{"formula": "monoclinic Re₂WMoTe₈", "sg": "#6", "xc": "PBE+D3(BJ)", "ρ_calc [g/cm3]": 9.474, "nearest-neighbor distance averaged over all atoms [angstrom]": 2.698, "a-axis length [angstrom]": 6.297, "b lattice parameter [angstrom]": 3.418, "c-axis length [angstrom]": 13.68, "angle between the a and c axes of the conventional cell [°]": 95.23}
{"formula": "orthorhombic Tl₂Ga₂Se₂TeS", "sg": "#42", "xc": "DFT-PBEsol", "ρ_calc [g/cm3]": 6.931, "nearest-neighbor distance averaged over all atoms [angstrom]": 2.607, "a-axis length [angstrom]": 6.401, "b lattice parameter [angstrom]": 11.45, "c-axis length [angstrom]": 11.32, "mean interatomic distance between tellurium and its 2 nearest neighbouring atoms [angstrom]": 2.638}
{"formula": "K", "sg": "Im-3m", "xc": "DFT-PBEsol", "ρ_calc [g/cm3]": 0.918, "expt.": "density 0.86 g/cm³ (bcc)"}
{"formula": "trigonal Al₂GaF₉", "sg": "#164", "xc": "DFT-PBEsol", "ρ_calc [g/cm3]": 3.312, "nearest-neighbor distance averaged over all atoms [angstrom]": 1.813, "a-axis length [angstrom]": 5.180, "c-axis length [angstrom]": 6.357, "mean interatomic distance between aluminum and its 6 nearest neighbouring atoms [angstrom]": 1.808, "mean interatomic distance between gallium and its 6 nearest neighbouring atoms [angstrom]": 1.883}
{"formula": "monoclinic ZrTiTe₄", "sg": "#12", "xc": "PBE+D3(BJ)", "ρ_calc [g/cm3]": 6.700, "nearest-neighbor distance averaged over all atoms [angstrom]": 2.796, "a-axis length [angstrom]": 14.49, "b lattice parameter [angstrom]": 3.786, "c-axis length [angstrom]": 6.568, "angle between the a and c axes of the conventional cell [°]": 116.7}
{"formula": "rhombohedral AlGaIn₂O₆", "sg": "#146", "xc": "DFT-PBEsol", "ρ_calc [g/cm3]": 6.612, "nearest-neighbor distance averaged over all atoms [angstrom]": 1.956, "a-axis length [angstrom]": 5.202, "c-axis length [angstrom]": 13.58, "mean interatomic distance between aluminum and its 6 nearest neighbouring atoms [angstrom]": 1.943, "mean interatomic distance between gallium and its 6 nearest neighbouring atoms [angstrom]": 2.020}
{"formula": "orthorhombic HfTi₃N₄", "sg": "#65", "xc": "DFT-r2SCAN", "ρ_calc [g/cm3]": 7.756, "nearest-neighbor distance averaged over all atoms [angstrom]": 2.133, "a-axis length [angstrom]": 6.128, "b lattice parameter [angstrom]": 12.24, "c-axis length [angstrom]": 4.318, "mean interatomic distance between hafnium and its 6 nearest neighbouring atoms [angstrom]": 2.170}
{"formula": "rhombohedral MgZnSi₂O₆", "sg": "#146", "xc": "DFT-PBE", "ρ_calc [g/cm3]": 4.343, "nearest-neighbor distance averaged over all atoms [angstrom]": 1.838, "a-axis length [angstrom]": 4.805, "c-axis length [angstrom]": 13.87, "mean interatomic distance between silicon and its 6 nearest neighbouring atoms [angstrom]": 1.819}
{"formula": "monoclinic GaAlB₄As₆", "sg": "#8", "xc": "DFT-PBE", "ρ_calc [g/cm3]": 4.837, "nearest-neighbor distance averaged over all atoms [angstrom]": 2.159, "a-axis length [angstrom]": 13.60, "b lattice parameter [angstrom]": 3.578, "c-axis length [angstrom]": 8.638, "angle between the a and c axes of the conventional cell [°]": 105.6}
{"formula": "triclinic CsK₃Se₅S", "sg": "#1", "xc": "DFT-PBEsol", "ρ_calc [g/cm3]": 3.731, "nearest-neighbor distance averaged over all atoms [angstrom]": 2.733, "a-axis length [angstrom]": 6.436, "b lattice parameter [angstrom]": 6.519, "c-axis length [angstrom]": 7.582, "⟨dNN⟩ for Se [angstrom]": 2.378}
{"formula": "tetragonal ScGaN₂", "sg": "#123", "xc": "DFT-PBEsol", "ρ_calc [g/cm3]": 5.684, "nearest-neighbor distance averaged over all atoms [angstrom]": 2.179, "mean interatomic distance between scandium and its 6 nearest neighbouring atoms [angstrom]": 2.184, "mean interatomic distance between gallium and its 6 nearest neighbouring atoms [angstrom]": 2.184}
{"formula": "trigonal In₄ScAlAs₄N₂", "sg": "#156", "xc": "DFT-PBEsol", "ρ_calc [g/cm3]": 5.304, "nearest-neighbor distance averaged over all atoms [angstrom]": 2.310, "a-axis length [angstrom]": 3.978, "c-axis length [angstrom]": 19.62, "⟨dNN⟩ for N [angstrom]": 1.945, "⟨dNN⟩ for As [angstrom]": 2.532}
{"formula": "Al7Ga", "sg": "Fm-3m", "xc": "DFT-r2SCAN", "ρ_calc [g/cm3]": 3.365, "nearest-neighbor distance averaged over all atoms [angstrom]": 2.826, "a-axis length [angstrom]": 7.992, "mean interatomic distance between aluminum and its 12 nearest neighbouring atoms [angstrom]": 2.826, "mean interatomic distance between gallium and its 12 nearest neighbouring atoms [angstrom]": 2.826}
{"formula": "monoclinic PbHg₂Zn₃Se₆", "sg": "#8", "xc": "DFT-PBE", "ρ_calc [g/cm3]": 6.371, "nearest-neighbor distance averaged over all atoms [angstrom]": 2.558, "a-axis length [angstrom]": 15.32, "b lattice parameter [angstrom]": 4.165, "c-axis length [angstrom]": 11.26, "angle between the a and c axes of the conventional cell [°]": 111.9}
{"formula": "monoclinic Al₃GaN₂P₂", "sg": "#6", "xc": "DFT-PBEsol", "ρ_calc [g/cm3]": 3.360, "nearest-neighbor distance averaged over all atoms [angstrom]": 2.021, "a-axis length [angstrom]": 5.585, "b lattice parameter [angstrom]": 3.441, "c-axis length [angstrom]": 6.190, "angle between the a and c axes of the conventional cell [°]": 90.38}
{"formula": "tetragonal ReW₂MoO₁₂", "sg": "#99", "xc": "DFT-PBEsol", "ρ_calc [g/cm3]": 6.384, "a-axis length [angstrom]": 5.292, "mean interatomic distance between tungsten and its 5 nearest neighbouring atoms [angstrom]": 1.871, "mean interatomic distance between rhenium and its 5 nearest neighbouring atoms [angstrom]": 1.834}
{"formula": "monoclinic GaAlSbAs", "sg": "#6", "xc": "DFT-PBEsol", "ρ_calc [g/cm3]": 4.722, "nearest-neighbor distance averaged over all atoms [angstrom]": 2.526, "mean interatomic distance between antimony and its 4 nearest neighbouring atoms [angstrom]": 2.623, "mean interatomic distance between arsenic and its 4 nearest neighbouring atoms [angstrom]": 2.498}
{"formula": "Zr3TiO8", "sg": "I-42m", "xc": "DFT (LDA)", "ρ_calc [g/cm3]": 5.835, "nearest-neighbor distance averaged over all atoms [angstrom]": 1.971, "a-axis length [angstrom]": 4.992, "c-axis length [angstrom]": 10.27, "mean interatomic distance between zirconium and its 4 nearest neighbouring atoms [angstrom]": 2.083}
{"formula": "triclinic Hf₂Sn₂SeS₇", "sg": "#1", "xc": "DFT-PBEsol", "ρ_calc [g/cm3]": 6.146, "nearest-neighbor distance averaged over all atoms [angstrom]": 2.547, "a-axis length [angstrom]": 5.933, "b lattice parameter [angstrom]": 6.368, "c-axis length [angstrom]": 6.426, "mean interatomic distance between sulfur and its 3 nearest neighbouring atoms [angstrom]": 2.581}
{"formula": "tetragonal Pb₄Hf₂TiSnO₁₂", "sg": "#107", "xc": "DFT-r2SCAN", "ρ_calc [g/cm3]": 9.368, "nearest-neighbor distance averaged over all atoms [angstrom]": 2.083, "a-axis length [angstrom]": 8.103, "c-axis length [angstrom]": 8.338, "mean interatomic distance between titanium and its 5 nearest neighbouring atoms [angstrom]": 1.947, "mean interatomic distance between tin and its 5 nearest neighbouring atoms [angstrom]": 2.036}
{"formula": "MoWO6", "sg": "Amm2", "xc": "DFT-PBEsol", "ρ_calc [g/cm3]": 5.578, "nearest-neighbor distance averaged over all atoms [angstrom]": 1.789, "a-axis length [angstrom]": 7.393, "b lattice parameter [angstrom]": 5.486, "c-axis length [angstrom]": 5.517, "mean interatomic distance between tungsten and its 6 nearest neighbouring atoms [angstrom]": 1.930}
{"formula": "monoclinic Cu₄BiAsP₂S₄", "sg": "#6", "xc": "DFT-PBEsol", "ρ_calc [g/cm3]": 5.275, "nearest-neighbor distance averaged over all atoms [angstrom]": 2.240, "a-axis length [angstrom]": 5.333, "b lattice parameter [angstrom]": 3.804, "c-axis length [angstrom]": 11.30, "angle between the a and c axes of the conventional cell [°]": 90.09}
{"formula": "tetragonal Li₂ClF", "sg": "#123", "xc": "DFT-PBE", "ρ_calc [g/cm3]": 2.149, "nearest-neighbor distance averaged over all atoms [angstrom]": 2.320, "mean interatomic distance between fluorine and its 6 nearest neighbouring atoms [angstrom]": 2.364, "mean interatomic distance between chlorine and its 6 nearest neighbouring atoms [angstrom]": 2.364}
{"formula": "monoclinic Ga₃Al₂PSb₂As₂", "sg": "#8", "xc": "DFT-PBE", "ρ_calc [g/cm3]": 4.487, "nearest-neighbor distance averaged over all atoms [angstrom]": 2.494, "a-axis length [angstrom]": 21.59, "b lattice parameter [angstrom]": 4.162, "c-axis length [angstrom]": 5.881, "angle between the a and c axes of the conventional cell [°]": 105.7}